According to transition-state theory on r2SCAN+rVV10, the reaction [C2H3O2]* + MoCl5 → Cl* + [C2H3O2]MoCl4* at a full inhibitor layer of acetic acid (bound by AcOH → C2H3O2* + ½ H2; 7.4 per nm²) on clean (110) surface of tungsten (surface cell area 1.48 nm², p = 10 Pa) (remark: not checked against measurements; each molecule is taken to wait as the bound ion; the adsorbed precursor is ionized, so this holds only at about one per cell; with estimated vibrations) has a kB T² d ln k/dT for the reaction from the adsorbed state at 400 °C of 2.88 eV, a log10 of the pre-exponential factor for the reaction from the adsorbed state in s⁻¹ at 400 °C of 11.4, a log10 of the first-order rate constant for reaction of the adsorbed species, in s⁻¹, at 400 °C of -10.2 and a log10 of the site-normalized forward reaction rate in s⁻¹ at 400 °C, treating the reaction as irreversible of -10.5.
According to transition-state theory on r2SCAN+rVV10, the reaction Ru(cymene)(chd) → Ru(cymene)* + chd (with further changes of bonds; Ru(cymene)(chd) = (1,3-cyclohexadiene)(p-cymene)ruthenium) on amorphous SiO2 with 4.1 OH per nm² (1.45 nm² cell, gas at 10 Pa) (remark: this method missed its lab check on sticking probabilities; a lower path may exist; one patch of a glass that a learned potential made; other bonds change too; the products lie above the transition state; the saddle may be that of another motion; the slab has a lower form; with estimated vibrations) has a kB T² d ln k/dT for the reaction from the adsorbed state at 250 °C of 1.69 eV, a log10 of the pre-exponential factor for the reaction from the adsorbed state in s⁻¹ at 250 °C of 12.0, a log10 of the first-order rate constant for reaction of the adsorbed species, in s⁻¹, at 250 °C of -4.3 and a log10 of the reaction probability per impingement at T = 250 °C of -13.0.
At the transition-state theory on rev-vdW-DF2//r2SCAN+rVV10 level, the reaction Hf(OtBu)4 → C16H35HfO4* + H* (by C-H scission; Hf(OtBu)4 = tetrakis(tert-butoxo)hafnium) at a full inhibitor layer of 3-hexyne (bound by hexyne → C6H9* + ½ H2; 3.2 per nm²) on clean (0001) surface of ruthenium (surface cell area 1.57 nm², p = 10 Pa) (remark: not checked against measurements; an unconfirmed saddle; the inhibitors move aside, over an unknown barrier; with estimated vibrations) shows a kB T² d ln k/dT for the reaction from the adsorbed state at 250 °C of 2.29 eV, a log10 of the first-order rate constant for reaction of the adsorbed species, in s⁻¹, at 250 °C of -10.7, a log10 of the reverse rate constant in s⁻¹ at 250 °C of 5.3 and a log10 of the reaction probability per impingement at T = 250 °C of -24.4.
According to transition-state theory on rev-vdW-DF2//r2SCAN+rVV10, the reaction SiMe3(OMe) → C4H11OSi* + H* (by C-H scission, on the surface's metal atoms; SiMe3(OMe) = methoxytrimethylsilane) on bare TiN(100) (1.16 nm² cell, gas at 10 Pa) (remark: this method missed its lab check on sticking probabilities; with estimated vibrations) has a kB T² d ln k/dT for the reaction from the adsorbed state at 250 °C of 1.39 eV, a log10 of the first-order rate constant for reaction of the adsorbed species, in s⁻¹, at 250 °C of -0.9, a log10 of the reverse rate constant in s⁻¹ at 250 °C of 3.5 and a log10 of the reaction probability per impingement at T = 250 °C of -12.4.
According to transition-state theory on optB88-vdW//r2SCAN+rVV10, the reaction [C2H4S2]H* + HfCl4 → [C2H4S2]HfCl3* + HCl at a full inhibitor layer of 1,2-ethanedithiol (bound by ethanedithiol + NH2* → C2H5S2* + NH3; 3.4 per nm²), less one molecule per cell, on amorphous Si3N4 with surface densities of 4.3 NH2 and 4.3 NH per nm² (surface cell area 1.16 nm², p = 10 Pa) (remark: not checked against measurements; a lower path may exist; its edge-sharing tetrahedra may be unusually reactive; one patch of a glass that a learned potential made; the reference layer relaxed to a lower form; the slab has a lower form; with estimated vibrations) has a kB T² d ln k/dT for the reaction from the adsorbed state at 250 °C of 1.36 eV, a log10 of the first-order rate constant for reaction of the adsorbed species, in s⁻¹, at 250 °C of 0.1, a log10 of the reverse rate constant in s⁻¹ at 250 °C of 9.9 and a log10 of the reaction probability per impingement at T = 250 °C of -6.1.
According to transition-state theory on rev-vdW-DF2//r2SCAN+rVV10, the reaction O-H* + APTES → O-Si(OEt)2(C3H8N)* + EtOH (APTES = (3-aminopropyl)triethoxysilane) on non-crystalline HfO2 with 6.7 surface OH groups per square nanometer (surface cell area 1.19 nm², p = 10 Pa) (remark: this method missed its lab check on sticking probabilities; one patch of a glass that a learned potential made; with estimated vibrations) has a kB T² d ln k/dT for the reaction from the adsorbed state at 250 °C of 0.90 eV, a log10 of the first-order rate constant for reaction of the adsorbed species, in s⁻¹, at 250 °C of 3.1, a log10 of the reverse rate constant in s⁻¹ at 250 °C of 2.1 and a log10 of the reaction probability per impingement at T = 250 °C of -2.2.